Simulation summary

bulk α (corundum, R-3c) Ga2O3 by PBEsol on r2SCAN+rVV10 geometries (remark: not checked against measurements) → E − E_bulk (β, C2/m) 24.7 meV per cation
clean W(110), Cl atom (in Cl3Si; bonded to Si) of the adsorbed product of the step SiCl4 → SiCl3* + Cl*, coverage 0.88 per nm² by r2SCAN ΔSCF on r2SCAN+rVV10 geometries (remark: not checked against measurements; the product may have lower forms; a charge-transfer final state, so the main line may lie higher) → Cl 2p3/2 binding energy shift relative to Cl bonded to Si in gas-phase SiCl4 (work function of the adsorbate-free surface added) -2.75 eV, electronic relaxation part of the work-function-corrected chlorine 2p3/2 XPS shift vs. Cl attached to Si in SiCl4 vapour (Φ of the adsorbate-free surface added) -2.39 eV
Sn–O bond-breaking reaction of H3PO4 with the Sn(CH3)(OH)2-OSn(OH)2CH3 cluster (Sn-oxo photoresist model) in water, 3 further explicit waters, etchant at 1 mol/L, an alternative to the lowest path found, a path on which the metal first binds the new group by ωB97M-V/SMD//B3LYP-D4 (remark: this method missed its lab check; rough, as a constrained structure stands in for a saddle; the metal has fewer neighbors than in many solids, so may react far more easily than its film; the metal may hold too few waters; ωB97M-V's barriers on metals are below measured ones; forms with a further bridge, which can be much lower, were left out) → maximum Gibbs energy rise from the reactants or any minimum to a later transition state at 25 °C 26.2 kJ mol⁻¹
wurtzite gallium nitride, As(i) center, charge +3, no free-carrier scattering, 1e20 defects/cm³ by PBEsol (partly with r2SCAN force constants) + T-matrix and Boltzmann transport (remark: the same calculation in r2SCAN missed its lab check on dopants that give free carriers; the defect's scattering is probably a little low; rough, as an atom is too loosely held to be harmonic) → lattice thermal conductivity perpendicular to the c axis at 300 K 74.0 W/(m K), κL ∥ c at 300 K 62.1 W/(m K)
ferroelectric t-PbZr0.5Ti0.5O3(001) (P4mm) between (001)-oriented aluminum plates with no voltage across them, 16 cation planes thick, ending in (Zr,Ti)O2 below and PbO above, ordered alloy, fcc Al strained to fit the film, abrupt single-domain model, polarized away from the top interface by TASK on r2SCAN+rVV10 geometries (remark: the same calculation in HSE06 missed its lab check) → electron barrier height for polarization directed away from the interface 1.52 eV, φBn at the interface where P points from the film into the electrode 0.85 eV, EF − EV at the interface that the polarisation points away from 1.89 eV, φBp at the interface where P points from the film into the electrode 2.56 eV
(101) surface of α-cristobalite SiO2 with 4.9 Q³ silanols/nm², loss peak (mostly the O-H stretch of weakly hydrogen-bonded OH bonded to Si) in the infrared difference spectrum (after less before, reacting groups only, field normal to the surface, 20 cm-1 line width) of the step O-Ru(EtCp)* + N2H4 → O-Ru(NHNH2)* + EtCpH (earlier: Ru(EtCp)(dmpd) binds at O-H and loses dmpd as Hdmpd; dmpd = 2,4-dimethylpentadienyl), 1.6 nm² cell by r2SCAN+rVV10 (remark: such values missed their lab check in r2SCAN+rVV10; the product may have lower forms) → vibrational frequency in the harmonic approximation 3684 cm-1
AlMe2(OiPr) adsorbed on 4H-SiC(0001), with one H on each top Si atom, coverage 1.02 per nm², intact by r2SCAN+rVV10 → minimum non-bonding separation of adsorbate Al from surface H 2.44 angstrom
Pca2₁ HfO2 with Y on 9.38% and V on 9.38% of the cation sites, stress-free, one quasi-random Hf26Y3V3O64 cell, uniform polarization reversal with oxygen crossing the cation planes, through Pbcm by HSE06 on r2SCAN+rVV10 geometries (remark: not checked against measurements) → ferroelectric switching barrier 159.7 meV per formula unit
polar orthorhombic (Pca21) Hf0.5Zr0.5O2 with Mg on 3.12% of the cation sites and compensating vacancies on 1.56% of the O sites, clamped to the polar phase's (001) plane at +1% biaxial strain, in its own lowest orientation, one quasi-random Zr16Hf15MgO63 cell by r2SCAN+rVV10 → effective coordination number (ECN) of O 3.4, average bond length lav of O 2.137 angstrom
zinc-blende ZnS in F-43m, Au on Zn's site, net spin 1 μB at charge 0 and 0 μB at charge -1 by DFT (r2SCAN) (remark: such barriers missed their lab check, and real ones can be far lower) → Marcus barrier for hole capture in charge state -1 0.22 eV
amorphous In-Zn oxide (In:Zn = 5:1), O atom (of a hydroxyl; neighbours In at 2.14 Å (which has 5 O), In at 2.22 Å (6 O), In at 2.33 Å (5 O); H at 1.001 Å; 1.0 Å from the defect) at interstitial H (charge +1; as a hydroxyl; nearest metals In at 2.5 Å, In at 2.6 Å, In at 2.7 Å, In at 2.9 Å and In at 3.0 Å), 1 eV broadening, energy scale calibrated to ZnO's measured peak by LAK with a full core hole on r2SCAN geometries (remark: not checked against measurements; a learned potential made the glass) → O K-edge σ_abs at peak 1 of 2 0.92 Mb, peak absorption cross section at the oxygen K edge (2nd peak out of 2) 1.41 Mb
intergranular diffusion of B along the Σ5 (210)[001] symmetrical tilt boundary in fcc Cu by RPBE (remark: the same calculation in r2SCAN missed its lab check) → B_i migration barrier, [001] direction 0.83 eV
diamond cubic silicon, N(i)–Bi(Si), charge +1, spin 1/2, about Cs symmetry, nucleus: Si with 3 Si at 2.34 Å and 1 Bi at 2.71 Å, 6.0 Å from the atom with the most spin by PBEsol on HSE06 geometries (remark: sensitive to the k-mesh; the isotropic part lacks core polarization) → Si-29 contact hyperfine constant -44.2 MHz, anisotropic part b of the silicon-29 hyperfine interaction (where A∥ = a + 2b) -15.9 MHz
zinc-blende gallium antimonide, Va(Sb)–Be(Ga), in its lowest form at each charge by DD-r2SCAN (remark: not checked against measurements) → relaxation volume in charge state 0 -25.1 Å3, min. slope of formation energy vs. (001) biaxial tensile strain across orientational variants of the defect, charge 0 67 meV/%, maximum dE_f/dε over defect orientations for biaxial tensile strain in the (001) plane, charge state 0 164 meV/%, strain sensitivity of the defect formation energy under [110] uniaxial tensile stress, signed minimum over orientations (q = 0) 13 meV/%, strain derivative of the defect formation energy for uniaxial stress along [110] (tensile strain positive), charge state 0, maximum over defect orientations 146 meV/%
wurtzite AlN(0001) film sandwiched between two Ag(001) electrodes under short-circuit boundary conditions, 8 cation planes thick, fcc Ag strained to fit the film, abrupt single-domain model, at the interface that the polarization points toward by r2SCAN+rVV10 (remark: not checked against measurements; the electrode is strained by up to 7.0%; an electrode reconstructed) → density of atomic contacts across the interface between film-side Al and electrode-side Ag 29.2 per nm², d_min(Al_film–Ag_electrode) 2.66 angstrom, mean interfacial bond length between film Al and electrode Ag 2.89 angstrom
amorphous-phase ZnSnO3, reaction Sn-O + HF → Sn-F + H-O of one molecule with one Sn-O bond, at one 1.96 Å bond picked as typical, with the attacked Sn bonded to 5 O, and the leaving O to 1 Sn and 2 Zn at angles of 110° and 112° to the bond by PBE0-D3(BJ) on r2SCAN+rVV10 geometries (remark: a learned potential made the glass; the molecule falls apart with no barrier; the attacked bond doesn't fully break) → calculated Γ-point band gap of the product supercell 3.22 eV
ZrF4 + SiH2Cl2 → Zr(SiHCl2)F3 + HF (silylation, gas phase) by ωB97X-D3(BJ) → distance between the Zr and F atoms of the reacting bond in the first reactant 1.90 angstrom, MBO of the reacting Zr–F bond in reactant 1 0.92, Hirshfeld partial charge on the Zr atom of the first reactant 1.06 e, H–Si interatomic distance for the bond undergoing reaction in the second reactant 1.47 angstrom, second-reactant Mayer bond order for the H–Si bond that undergoes reaction 0.94
a-InGaZnO (In:Ga:Zn = 5:1:3), Zn atom (bonded to 4 O; 3.48 Å from the defect) at interstitial H (charge -1; as a hydroxyl; nearest metals Zn at 2.6 Å, Zn at 2.6 Å, In at 2.6 Å, In at 2.6 Å and Ga at 2.7 Å) by HSE06 on r2SCAN geometries (remark: such values missed their lab check; a learned potential made the glass; metals trap two of the electrons, and in HSE06 such forms are almost never as stable as charge +1; includes a lasting rearrangement of the glass) → ⁶⁷Zn C_Q -9.0 MHz
Si3H8* → SiH3SiH2* + SiH3* on silicon-terminated tetragonal MoSi2(112) with 1.8 preadsorbed C6H6/nm², 1.65 nm² cell by optB88-vdW//rev-vdW-DF2 (remark: the same calculation in rev-vdW-DF2 missed its lab check on clean surfaces' barriers; only an estimate, as no saddle converged; the clean surface's cell may differ in width) → transition-state energy relative to that on the clean surface, both referenced to the gas phase 0.14 eV
a regular Ge-Ge bond with added H near the interface of nitrided GeO2 on Ge(001), 1.1 Å into the Ge from interface 2 by DFT (r2SCAN) (remark: one site in one model; the passivant doesn't stay bonded at the defect; the defect moves or rebonds away from this site; its depth differs with its charge; not checked against measurements) → energy required to remove H as a free atom with EF at the bottom of the Ge conduction band 2.12 eV
amorphous oxide of In and Ga in the atomic ratio 1:1, H atom (of a hydroxyl; nearest O at 1.016 and 1.54 Å; its O has Ga at 1.81 Å (which has 4 O), Ga at 1.90 Å (4 O)) at interstitial H (charge -1; as a hydroxyl; nearest metals Ga at 2.4 Å, Ga at 2.6 Å, Ga at 2.6 Å, In at 2.7 Å and In at 3.4 Å) by DFT (r2SCAN) (remark: such values missed their lab check, which had only other elements; a learned potential made the glass; metals trap two of the electrons, and in HSE06 such forms are almost never as stable as charge +1) → ²H quadrupole coupling C_Q (eQV_zz/h) 0.155 MHz, EFG asymmetry parameter η 0.17
amorphous As2Se3, reaction As-Se + NH3 → As-NH2 + H-Se of one molecule with one As-Se bond, at one 2.5 Å bond picked as typical, with the attacked As bonded to 3 Se, and the leaving Se to 2 As at an angle of 88° to the bond by PBE0-D3(BJ) on r2SCAN+rVV10 geometries (remark: barely checked against measurements; a learned potential made the glass; probably about 0.2 eV too low, to judge by coupled cluster on molecules; the attacked bond doesn't fully break) → saddle-point energy (isolated molecule + pristine glass taken as zero) 1.34 eV, activation energy relative to the molecule's lowest-energy state next to the bond 1.42 eV
free-standing (001)-cut membrane of rutile-structured TiO2 (P42/mnm) comprising 10 cationic layers, 2×2 cell, with 3 × (O added as a peroxide) on each face per 84 Å² cell by LDA on r2SCAN+rVV10 geometries (remark: not checked against measurements) → surface energy σ (mean of both faces, relative to the crystal and free O2 at 0 K) 1.54 J m⁻², peroxide formation energy per added O, referenced to the clean slab and O2 (negative = exothermic) -0.080 eV, vacuum-level difference ΔE_vac between the two sides (absolute value) 0.01 eV
gas-phase dissociation Mg(NHMe)(NEtMe)⁺ → Mg(NHMe) + NEtMe⁺ (rearranged) by ωB97M-V//ωB97X-D3(BJ) (remark: not checked against measurements) → energy of dissociation at 0 K 1.10 eV
alpha-Al2O3 in R-3c, C on O's site next to N on O's site, in its lowest form at each charge by hybrid DFT (HSE06) (remark: the supercell may bias an open shell's anisotropy; not checked against measurements) → dE_f/dε for biaxial strain in the (001) plane, tension positive, q = 0 -212 meV/%, strain sensitivity of the defect formation energy under [100] uniaxial tensile stress, signed minimum over orientations (q = 0) -100 meV/%, strain derivative of the defect formation energy for uniaxial stress along [100] (tensile strain positive), charge state 0, maximum over defect orientations -46 meV/%
hydroxylated (-111) surface of monoclinic HfO2 with 2.3 terminal and 2.3 bridging OH groups per nm², surface Hf atom (bonded to 6 O, and to O of the adsorbate; 2.0 Å below the adsorbate-free surface's top heavy atom) beside reacted COS (turned into CHO2S (with OH from the slab, on Hf)), coverage 0.76 per nm² by HSE06 ΔSCF on r2SCAN+rVV10 geometries (remark: its lab check passed, but had no case like this; other products may be lower; less sure for a transition metal in a compound) → hafnium 4f7/2 core-electron binding energy shift (ΔCEBE) from the same level in the substrate 0.20 eV
the reaction MoO2(acac)2* → MoO2(acac)* + acac* on Mo(110) precovered with 14.3 Zn per nm², 1.75 nm² cell, acac: acetylacetonate by rev-vdW-DF2 (remark: DFT didn't follow the whole path) → dTS(Mo-O), breaking bond 3.06 angstrom, modulus of the imaginary harmonic frequency of the transition structure on a rigid slab 54 cm-1, q_ads(TS), net Bader charge -1.24 e, zero-point energy correction to the forward activation energy -0.06 eV
carbon (C) in Fd-3m, Sn(C)–N(C), in its lowest form at each charge by hybrid DFT (HSE06) → minimum principal component of the elastic dipole tensor, charge state -1, Fermi level at the valence band maximum (positive for expansion) 28.7 eV, second-largest principal value of the elastic dipole tensor Pij at q = -1 with the Fermi level at the valence band edge (positive sign for expansion) 49.3 eV, highest elastic dipole principal value for the defect with charge -1, Fermi level at the top of the valence band (expansion positive) 82.5 eV
monoclinic zirconia in P2_1/c, Co(Zr) center, charge +1, spin 2, about C1 symmetry, nucleus: Zr with 7 O at 2.04 to 2.28 Å, 3.15 Å from the atom with the most spin by r2SCAN on HSE06 geometries (remark: hardly checked against measurements for such a metal; a lower, rearranged state exists; the ground state is unsure; the isotropic part is numerically unsure by about 3 MHz; the isotropic part lacks core polarization; in a test radical the isotropic part was over 25% off the all-electron value) → isotropic hyperfine parameter a for zirconium-91 -2.58 MHz
SnO2 in P42/mnm, rutile-type structure, in shear on (001) along [010], other stresses relaxed by RPBE (remark: the same calculation in r2SCAN missed its lab check) → τ_ideal (true shear stress, first peak) 21.8 GPa
the reaction Ir(MeCp)(cod)* + O* → Ir(cyclo[CCH2CH2CHCHCH2CH2CH])(MeCp)* + OH* on Ir(100), cod: 1,5-cyclooctadiene by harmonic transition-state theory on rev-vdW-DF2 (remark: this method missed its lab check on barriers; an adsorbate's ring lies on the surface, and has nearly left its metal; a lower path, on which other bonds change too, may exist) → 300 °C reverse rate constant per site at unit coverages, log10(k/s⁻¹) -20.6
a bilayer of MoSiGeN4 (N-Ge-N-Mo-N-Si-N from the bottom) on MoSiGeN4 (N-Si-N-Mo-N-Ge-N from the bottom) in AbBcBbA AcCbCcA stacking, sites lettered from the bottom, anions in capitals by optB86b-vdW (remark: not checked against measurements) → ΔE relative to AbBcBbA BaAcAaB stacking 74.10 meV per unit cell, spacing of the atomic planes bounding the van der Waals gap 3.372 angstrom